DFT results

Q: What does r2SCAN+rVV10 give for the reaction O-H* + SiH4 → O-SiH3* + H2 on methylated amorphous SiO2 with 2.8 Si-CH3/nm² and 1.4 OH/nm² (model of SiOCH) (supercell area of 1.45 nm²) (remark: one patch of a glass that a learned potential made; the slab may have a lower form)?
A: The length of the Si-O bond created by the reaction, measured in the product is 1.64 Å.

Task: estimate the r2SCAN+rVV10 result for the etch step (*Si)2(*SiH)SiH + H2O(g) + H2O(g) → (*Si)2SiH(OH) + *SiH2 + H2O(g) (H2O breaking the Si-Si dimer bond, with a second H2O as the proton's relay) on Si(100)-(2×1), with one H on each dimer atom (1.18 nm² cell).
Answer: equilibrium length of the newly formed Si-O bond in the optimized product structure 1.65 Å and equilibrium length of the newly formed Si-H bond in the optimized product structure 1.48 Å

Task: estimate the r2SCAN+rVV10 result for the reaction SiMe3Cl → SiMe3* + Cl* (dissociative adsorption) on bare HfO2(-111) in the monoclinic phase (surface supercell of 1.31 nm²).
Answer: Si-O internuclear distance across the new bond in the optimized product structure 1.67 Å and Cl-Hf internuclear distance across the new bond in the optimized product structure 2.44 Å

Q: What does r2SCAN+rVV10 give for the reaction O-H* + SiMe3(OMe) → O-SiMe3* + MeOH (SiMe3(OMe) = methoxytrimethylsilane) on a-Al2O3 with a surface OH coverage of 7.2 per nm² (supercell area of 1.11 nm²) (remark: one patch of a glass that a learned potential made; the slab has a lower form)?
A: The length of the Si-O bond created by the reaction, measured in the product is 1.68 Å.

Task: estimate the r2SCAN+rVV10 result for the etch step (*N)2(*NH)SiF + H2O(g) → (*N)2SiF(OH)···*NH2 (H2O adding across the Si-N back bond (to *NH); biaxially strained by +4%) on β-Si3N4(0001) with 6.0 NH2 and 6.0 NH per nm² (1.62 nm² cell).
Answer: Si–O distance of the newly created bond at the product geometry 1.73 Å and N–H distance of the newly created bond at the product geometry 1.02 Å